Simulation summary

Au3W (space group Fm-3m, cubic) by DFT-PBEsol => calculated bandgap energy 0.00 eV